DFT results

We ran HSE06 on Rb2TeSeS4 (P1) (-1.2% uniaxial strain along [001]) and found that its mean atomic volume is 33 Å³ per atom. When monoclinic C7H3IN4 (P2_1, No. 4) (external pressure of 1.5 GPa) is calculated with rVV10 (remark: without LO-TO splitting), the highest-frequency Γ mode without LO–TO splitting is 3150 cm⁻¹. When monoclinic Cs3KAg2Sb2 (cesium potassium silver antimonide) (Pm, No. 6) is calculated with r²SCAN, the mean atomic volume is 41 Å³ per atom. We ran WC on monoclinic VNi2Si (vanadium nickel silicide) (P2_1/m, No. 11) (external pressure of 15 GPa) and found that its DOS within ~0.2 eV of EF is 0.663 states/eV per atom. We ran PBEsol on orthorhombic Ca4Cs4AsPSb2 (Ama2, No. 40) (remark: doubtful) and found that its hole effective mass (harmonic mean over directions) is 3.494 m_e. When CuSiF6 (P-1) (on the lattice of CuGeF6) is calculated with PBE0-1/3, the magnetic moment per atom is 0.1 μB/atom. We ran optPBE-vdW on monoclinic Au-Ag compound AuAg (P2_1/m, No. 11) and found that its DOS within ~0.2 eV of EF is 0.259 states/eV per atom. We ran HSE03 on rhombohedral Fe2Co2Si (iron cobalt silicide) (R-3m, No. 166) and found that its magnetic moment per atom is 1.7 μB/atom.